Q: What does scalar-relativistic ωB97M-V give for an isolated system of one neutral tin atom and one neutral cesium atom (lowest electronic state found, spin-unrestricted) (remark: unlike r2SCAN's)?
A: The excess of α over β electrons at an interatomic distance of 0.7 Å is 3 and the excess of α over β electrons at an interatomic distance of 2.6 Å is 1.

Task: estimate the ωB97M-V//ωB97X-D3(BJ) result for the gas-phase reaction e + Ir(PH3) → Ir⁺ + PH3 + 2e (remark: not checked against measurements; a ground state's spin is unsure).
Answer: minimum energy thermochemically required for the reaction at 0 K 10.81 eV

Q: What does rev-vdW-DF2//r2SCAN+rVV10 give for the etch step (*O)SiF3 + CF2(g) → SiF3-CF2-*O (CF2 inserting into the Si-O back bond; once the site has reacted with 1 HF) on amorphous SiO2 with 4.1 × 10¹⁴ F atoms/cm² (at a site with one Si that starts bonded to F at 1.56, F at 1.57, F at 1.57 and O at 1.61 Å, whose 1.61 Å bond breaks, 1.45 nm² cell) (remark: not checked against measurements; one patch of a glass that a learned potential made; one site of one small amorphous model; the surface is metastable, as it has a lower form)?
A: The pre-reaction adsorption energy (negative = favorable) is -0.14 eV and the energy change on forming the product from the separated reactants is -1.00 eV.

Q: What does r2SCAN with HSE06 band edges give for P on Zr's site in PbZrO3 in Pbam (with the pure elements as reservoirs) (remark: not checked against measurements)?
A: The defect formation energy E^f for a mid-gap Fermi level is 4.71 eV and the q minimizing the formation energy E_f(q) at E_F = E_g/2 above the VBM is 1 e.

Q: What does ωB97M-V/SMD//B3LYP-D4 give for the aqueous cleavage of the In-As bond of InCl2(H2O)-AsH2 (a cluster model of InAs) by H3PO4 (3 further explicit waters, etchant at 1 mol/L, a path on which the metal first binds the new group) (remark: this method missed its lab check; the change with temperature is unreliable; the metal has fewer neighbors than in many solids, so may react far more easily than its film; the metal may hold too few waters; ωB97M-V's barriers on metals are below measured ones)?
A: The maximum Gibbs energy rise from the reactants or any minimum to a later transition state at 80 °C is 74.4 kJ/mol, the log10 of the per-bond transition state theory rate in s⁻¹ at 80 °C in 1 M etchant is 1.9, the maximum Gibbs energy rise from the reactants or any minimum to a later transition state at 160 °C is 92.1 kJ/mol and the log10 of the per-bond transition state theory rate in s⁻¹ at 160 °C in 1 M etchant is 1.9.

Task: estimate the optB88-vdW//rev-vdW-DF2 result for CHC(O)CCO/Ir(211) (remark: the same calculation in rev-vdW-DF2 missed its lab check).
Answer: ΔE_form with CH4, H2O and H2 gases as the energy reference 5.16 eV

Task: estimate the r²SCAN result for a substitutional gold impurity in Ge (net spin 0 μB at charge +1 and 1 μB at charge 0) (remark: the spin is unsure; depends on the cell's size; such values missed their lab check).
Answer: Franck–Condon relaxation energy in charge state +1 after a vertical transition from charge state 0 0.03 eV, Huang–Rhys S of the final charge state +1 after a vertical transition at the geometry of charge state 0 5.1, effective vibrational quantum ħΩ at charge +1 along the generalized coordinate Q between charge states +1 and 0 6 meV, Franck–Condon relaxation energy in charge state 0 after a vertical transition from charge state +1 0.03 eV, Huang–Rhys S of the final charge state 0 after a vertical transition at the geometry of charge state +1 4.1 and effective vibrational quantum ħΩ at charge 0 along the generalized coordinate Q between charge states +1 and 0 8 meV

Q: What does PBEsol on HSE06 geometries give for cobalt on the gallium site in GaN (charge -1, spin 3/2, about C3v symmetry, nucleus: N with 4 Ga at 1.93 to 1.96 Å, 4.92 Å from the atom with the most spin, mean of 6 alike)?
A: The a_iso(¹⁴N) is 0.89 MHz, the axial part b of the ¹⁴N hyperfine interaction (A∥ = a_iso + 2b) is 0.15 MHz, the C_Q(¹⁴N) is -0.17 MHz and the spin density integrated over the atom's Voronoi cell is 0.007 electrons.

Task: estimate the CCSD(T)//PBE0-D3(BJ) result for the gas-phase reaction PbI2 → PbI + I (remark: spin-orbit coupling is treated only roughly).
Answer: bond dissociation enthalpy at 298 K 214.3 kJ/mol

Task: estimate the HSE06+rVV10 on r2SCAN+rVV10 geometries result for single Ni atom on unsupported 1H-phase MoS2 monolayer with a Mo vacancy and three of the S atoms bonded to it also missing, cut from the upper face (remark: the same calculation in r2SCAN+rVV10 missed its lab check).
Answer: E_ads at the most favorable site, referenced to the isolated atom, positive for binding 4.54 eV and energy relative to an adatom on the pristine sheet at its deepest site -2.24 eV

Q: What does a mean-field microkinetic model on r2SCAN+rVV10//rev-vdW-DF2 (worse than guessing on published processes) give for thermal ALD of Ru on Ru(10-15) from Ru(C2H5)Cp(CO)2, then H2O (doses: 10 Pa for 2 s then 100 Pa for 10 s, with 5 s purges) (remark: this model missed its lab check; every site acts as a step edge in the model; the precursor already loosens a ligand as it lands; the model has no sink for the precursor's carbon, so any that stays limits growth)?
A: The ALD window lower temperature limit, 50–400 °C scan is 250 °C.

Task: estimate the DD-r2SCAN result for Rh on Zr's site in monoclinic ZrO2 in P21/c (net spin 2 μB at charge +1 and 1 μB at charge 0) (remark: such values missed their lab check).
Answer: Franck–Condon relaxation energy in charge state +1 after a vertical transition from charge state 0 0.78 eV, Huang–Rhys S of the final charge state +1 after a vertical transition at the geometry of charge state 0 18, effective vibrational quantum ħΩ at charge +1 along the generalized coordinate Q between charge states +1 and 0 36 meV, Franck–Condon relaxation energy in charge state 0 after a vertical transition from charge state +1 0.91 eV, Huang–Rhys S of the final charge state 0 after a vertical transition at the geometry of charge state +1 21 and effective vibrational quantum ħΩ at charge 0 along the generalized coordinate Q between charge states +1 and 0 36 meV